DFT results

At the DFT-PBEsol level, InAlO₃ (R3c) shows a reciprocal of the direction-averaged inverse hole effective mass of 2.686 mₑ.
At the DFT-r2SCAN level, Ba2TiZrO6 (P4/mmm) (+2% uniaxial strain along [100]) (remark: doubtful) shows a reciprocal of the direction-averaged inverse hole effective mass of 1.362 mₑ.
At the LDA+U level, MgZnO₂ (R3̄m) shows a reciprocal of the direction-averaged inverse hole effective mass of 1.197 mₑ.
According to PBE+D3(BJ), InTaCl₈ (P2) (remark: doubtful) has a reciprocal of the direction-averaged inverse hole effective mass of 3.604 mₑ.
At the DFT-PBE level, Ba₂ZrSnO₆ (Fm3̄m) (-1.5% axial strain in the [111] direction) shows a reciprocal of the direction-averaged inverse hole effective mass of 1.243 mₑ, a total energy per atom referenced to zero strain of 2.379 meV per atom and a stress along the uniaxial loading direction (positive for tension) of -3.325 GPa.
At the DFT-PBE level, Sn₂GeSiO₈ (Pmmm) ((100) biaxial strain, ε = -1%) shows a reciprocal of the direction-averaged inverse hole effective mass of 1.623 mₑ, a total energy per atom referenced to zero strain of 2.262 meV per atom and an avg. in-plane stress (+ = tension) of -3.082 GPa.
According to DFT-PBE, SnSiO4 (C2) (-1.2% biaxial strain in the (010) plane) has a reciprocal of the direction-averaged inverse hole effective mass of 2.348 mₑ, a total energy per atom referenced to zero strain of 1.342 meV per atom and an avg. in-plane stress (+ = tension) of -0.726 GPa.
According to DFT-PBEsol, Ag₂ZnHgAs₂S₆ (P1) (remark: doubtful) has a reciprocal of the direction-averaged inverse hole effective mass of 0.663 mₑ.
At the DFT-PBE level, plumbous bromide (PbBr₂) (P4₂/mnm) ((001) biaxial strain, ε = +0.5%) shows a reciprocal of the direction-averaged inverse hole effective mass of 0.916 mₑ.
According to LAK, K3NaTe2O8 (P-3m1) (remark: doubtful) has a reciprocal of the direction-averaged inverse hole effective mass of 2.722 mₑ.
According to DFT-r2SCAN, In2GeSiO7 (Cm) (-2% biaxial strain in the (010) plane) (remark: doubtful) has a reciprocal of the direction-averaged inverse hole effective mass of 1.984 mₑ.
According to DFT-PBE, K2LiSb (Cmcm) has a reciprocal of the direction-averaged inverse hole effective mass of 1.528 mₑ, a G_VRH of 8.33 GPa, a VRH Young's modulus of 20.99 GPa, a Hill-averaged Poisson ratio of 0.260 and a longitudinal wave velocity of the polycrystalline aggregate of 3.284 km s⁻¹.
According to DFT-PBE, Pb₃HfSn₂O₉ (Cmmm) (remark: doubtful) has a reciprocal of the direction-averaged inverse hole effective mass of 1.609 mₑ.
At the DFT-PBE level, CsKF₂ (R3̄m) (lattice parameters set to CsAgF₂ values) (remark: doubtful) shows a reciprocal of the direction-averaged inverse hole effective mass of 2.881 mₑ.
In experiments on CuInS2 (I-42d), the hole mass is 1.3 m_e (roquesite, Hall effect). According to rSCAN, chalcopyrite copper indium disulfide (remark: doubtful: the gap is so narrow that the bands may be inverted) has a reciprocal of the direction-averaged inverse hole effective mass of 0.170 mₑ.
According to DFT-PBEsol, BaPbZr₂O₆ (Amm2) (at 9 GPa) (remark: doubtful) has a reciprocal of the direction-averaged inverse hole effective mass of 1.569 mₑ.
At the DFT-PBEsol level, marcasite ferrous disulfide ((001) biaxial strain, ε = -2%) (remark: doubtful) shows a reciprocal of the direction-averaged inverse hole effective mass of 1.345 mₑ.
At the DFT-PBE level, zirconium titanate (ZrTiO₄) (Cmmm) shows a reciprocal of the direction-averaged inverse hole effective mass of 2.116 mₑ.
According to DFT-PBEsol, PbAl2ZrO6 (I-42m) has a reciprocal of the direction-averaged inverse hole effective mass of 0.731 mₑ.
At the DFT-r2SCAN level, MgCdZnO₃ (Cm) (ε_biax = +1.5% in the (001) plane, all other strains zero) (remark: doubtful) shows a reciprocal of the direction-averaged inverse hole effective mass of 0.825 mₑ.
At the TPSS level, SrAl₂SnO₆ (R32) (remark: doubtful) shows a reciprocal of the direction-averaged inverse hole effective mass of 2.224 mₑ.
At the DFT-r2SCAN level, Rb2TaNbO6 (Pmm2) (remark: doubtful) shows a reciprocal of the direction-averaged inverse hole effective mass of 1.613 mₑ.
As measured, unstrained ZnO (P63mc) has a hole mass of 0.59 m_e (overall value). At the DFT-r2SCAN level, ZnO (F-43m) (+5.4% shear strain between [001] and [110]) shows a reciprocal of the direction-averaged inverse hole effective mass of 0.552 mₑ, a total energy per atom referenced to zero strain of 7.328 meV per atom and a σ_shear of 3.646 GPa.
According to GLLB-SC, Sn₃TiS₄Se₄ (P3m1) has a reciprocal of the direction-averaged inverse hole effective mass of 0.313 mₑ.
At the RPBE level, Ta2O5 (Cmmm) (+1.5% biaxial strain in the (001) plane) shows a reciprocal of the direction-averaged inverse hole effective mass of 2.177 mₑ.
At the DFT-PBEsol level, Bi₂FeAlO₆ (R3) (remark: not the ground state; doubtful) shows a reciprocal of the direction-averaged inverse hole effective mass of 4.073 mₑ.
According to DFT-PBEsol, RbCaI₃ (Pnma) (remark: doubtful) has a reciprocal of the direction-averaged inverse hole effective mass of 0.728 mₑ.
At the SCAN level, BaPbHf₂O₆ (Pmm2) (remark: doubtful) shows a reciprocal of the direction-averaged inverse hole effective mass of 1.612 mₑ.
At the DFT-PBE level, GeSi₃O₈ (P3) ((0001) biaxial strain, ε = -0.5%) shows a reciprocal of the direction-averaged inverse hole effective mass of 1.937 mₑ, a total energy per atom referenced to zero strain of 0.261 meV per atom and an avg. in-plane stress (+ = tension) of -0.354 GPa.
At the DFT-PBE level, melilite-type Sr₂MgGe₂O₇ (remark: doubtful) shows a reciprocal of the direction-averaged inverse hole effective mass of 5.640 mₑ.
At the DFT-r2SCAN level, PbZn₂SeTe₂ (Imm2) (remark: doubtful) shows a reciprocal of the direction-averaged inverse hole effective mass of 0.443 mₑ.
According to RPBE, zinc-blende AlAs (F-43m) (+1.6% biaxial strain in the (110) plane) has a reciprocal of the direction-averaged inverse hole effective mass of 0.208 mₑ, a total energy per atom referenced to zero strain of 5.708 meV per atom and an avg. in-plane stress (+ = tension) of 2.140 GPa.